HSE run on wurtzite AlN (P6₃mc, no. 186), boron dopant on an aluminum site complexed with an yttrium dopant on an aluminum site, net charge -1, electron spin 1/2, roughly Cs local symmetry finished: net spin on all the Al atoms = 0.27 electrons, net spin on all the B atoms = 0.43 electrons, net spin on all the N atoms = 0.27 electrons, net spin on all the Y atoms = 0.02 electrons
r²SCAN+rVV10 run on threefold-coordinated C with one dangling bond and three C neighbours, near the SiO₂/diamond(111) interface, 0.7 Å into the diamond from interface 2, total charge 0, reaction: C• + H2 → C-H + H (remark: one path at one site in one model; not checked against measurements) finished: energy of the initial state relative to the neutral dangling bond alone and H2 in the gas = -0.02 eV, energy of the transition state relative to the neutral dangling bond alone and H2 in the gas = 0.42 eV, energy of the final state relative to the neutral dangling bond alone and H2 in the gas = -0.01 eV, reaction energy from separated reactants to separated products = 0.14 eV
HSE06 + transition-state theory with r²SCAN prefactors run on interstitial H in amorphous In-Zn oxide (In:Zn = 2:1) (remark: a learned potential made the glass; the activation energy is too high, to judge by measurements) finished: standard deviation over samples of the activation energy of the defect's diffusivity (charge +1, 100 to 400 °C) = 0.23 eV
r²SCAN run on zinc-blende SiGe (F-43m), B on Si's site next to a vacancy of Si, an ordered alloy, charge 0, Cs symmetry, atom: the defect's B, with 4 Ge as neighbours (remark: the cell may be too small; may depend on the cell's size and k-points) finished: single-atom (Einstein) wavenumber (stiffest axis, with all other atoms held) = 549 cm-1, single-atom (Einstein) wavenumber (middle axis, with all other atoms held) = 536 cm-1, single-atom (Einstein) wavenumber (softest axis, with all other atoms held) = 468 cm-1
GGA-PBEsol run on Si(111) with each topmost Si atom capped by a single OH group, band of the O-H stretch of hydrogen-bonded OH bonded to Si (2 modes per cell) at the reacting site after the step O-H* + MoO2Cl2 → O-MoO2Cl* + HCl, lateral cell size 1.2 nm² (remark: an idealized termination; the product may have lower forms) finished: mean length of the stretching bonds = 0.988 Å
rev-vdW-DF2 run on β-Si₃N₄(0001) with OH and NH coverages of 6.0 and 6.0 nm⁻², band of the symmetric C-H stretch of CH3 bonded to Si (3 modes per cell) at the reacting site after the step O-H* + SiMe3(NMe2) → O-SiMe3* + HNMe2, lateral cell size 1.5 nm² (remark: the product may have lower forms) finished: mean length of the stretching bonds = 1.103 Å
harmonic transition-state theory on r²SCAN+rVV10//rev-vdW-DF2 run on loss of one F atom from adsorbed MoF₆ to the Mo(110) surface, leaving MoF₅* and F*, at an aluminum precoverage of 14.3 atoms per nm², simulation cell of 1.12 nm² in the surface plane (remark: the same calculation in rev-vdW-DF2 missed its lab check on clean surfaces' barriers; the saddle is mainly another motion than the bond's breaking; may be too fast, as any rise to the separated fragments isn't counted) finished: log10 of the reaction probability per collision from the gas (300 °C) = 0.0
r²SCAN with half a core hole run on gallium zinc oxide (amorphous, 1 Ga per 2 Zn), O atom (neighbours Ga at 1.78 Å (which has 3 O), Zn at 1.94 Å (4 O), Zn at 2.05 Å (4 O); 2.56 Å from the defect) at an O vacancy (charge +2; the missing O was bonded to 1 Ga and 2 Zn; nearest metals Zn at 2.1 Å, Zn at 2.1 Å, Ga at 2.5 Å, Zn at 2.9 Å and Zn at 3.3 Å), convolved with a 1 eV broadening function, energies calibrated on the observed peak of ZnO (remark: such values missed their lab check; a learned potential made the glass; includes a lasting rearrangement of the glass) finished: onset of the O K-edge absorption (where the cross-section reaches 0.25 Mb) = 531.68 eV, centroid of the O K-edge absorption (over 528 to 548 eV) = 538.69 eV, peak energy of the O K-edge absorption (1st of 4 peaks) = 533.2 eV, peak energy of the O K-edge absorption (2nd of 4 peaks) = 535.3 eV, peak energy of the O K-edge absorption (3rd of 4 peaks) = 540.0 eV, peak energy of the O K-edge absorption (4th of 4 peaks) = 544.2 eV
r²SCAN on HSE06 geometries run on monoclinic HfO₂ (P2₁/c, no. 14), scandium dopant on a hafnium site complexed with lithium at an interstitial site, charge +1, spin 1/2, about C1 symmetry, nucleus: O with 3 Hf at 2.04 to 2.16 Å, 2.73 Å from the atom with the most spin (remark: in a test radical the isotropic part was over 25% off the all-electron value) finished: isotropic ¹⁷O hyperfine coupling a = -14.9 MHz, axial ¹⁷O hyperfine coupling b (A∥ = a + 2b) = -14.0 MHz
DD-PBE0 on HSE06 geometries run on cubic Y₂O₃, silicon dopant on an yttrium site, charge 0, spin 1/2, on the Y site with 6 O at a mean 2.28 Å, about C1 symmetry, nucleus: Y with 6 O at 2.20 to 2.65 Å, with the most spin (remark: hardly checked against measurements for such a metal; this charge is never the stable one; the orbital term is left out, and may be large; the isotropic part lacks core polarization) finished: isotropic ⁸⁹Y hyperfine coupling a = -80.2 MHz, axial ⁸⁹Y hyperfine coupling b (A∥ = a + 2b) = -4.33 MHz
rev-vdW-DF2 run on solid Mo(C5H8N2)(CO)5 (C5H8N2 has SMILES Cn1[c-][n+](C)cc1), molecular crystal, space group Cc, 4 formula units per primitive cell, hypothetical packing copied from the Cr analogue finished: density = 1.799 g/cm³, lattice constant along the unique axis = 10.318 Å, lowest optical phonon wavenumber at Γ = 29 cm-1
harmonic transition-state theory on optB88-vdW//rev-vdW-DF2 run on elementary step Si₃H₈(ads) + Cl(ads) → SiH₃SiH₂SiH₂(ads) + HCl(ads) on CoSi(100) (Co/Si termination) precovered with 8.5 Cl atoms/nm², simulation cell of 1.17 nm² in the surface plane (remark: the same calculation in rev-vdW-DF2 missed its lab check on clean surfaces' barriers; the surface itself rearranges; it may split as it lands; the layer rearranges into a higher form than its reference, and a lower one may exist; the barrier may be too high, as the path starts above the reactants' lowest state) finished: log10 of the forward rate constant in s⁻¹ (200 °C, per site at unit coverages) = -12.1, log10 of the forward rate constant in s⁻¹ (300 °C, per site at unit coverages) = -8.0, log10 of the forward rate constant in s⁻¹ (400 °C, per site at unit coverages) = -5.2